BiCoO2S (P4mm) by MACE-MPA-0 (machine-learned potential) -> modulus of rigidity (Hill average) 26.09 GPa, polycrystalline Young's modulus (Hill) 68.98 GPa, elastic modulus C11 114.5 GPa, elastic modulus C12 63.76 GPa, elastic modulus C13 34.64 GPa, elastic modulus C33 95.89 GPa
cubic zinc oxide Zn3O4 (No. 227) by PET-MAD-S 1.6 (machine-learned potential) -> modulus of rigidity (Hill average) 27.03 GPa, polycrystalline Young's modulus (Hill) 76.58 GPa, elastic modulus C11 157.9 GPa, elastic modulus C12 150.7 GPa, elastic modulus C44 73.63 GPa